compound & space group & case & method & result \\
\hline
TiS2 & C2/m & sheet, 3 layers & rVV10 & E$_{vac}$ − E$_F$ 5.98 eV \\
Mg$_3$SSe$_2$ & Pm & - & MS1 & V/N 25.2 Å3/atom \\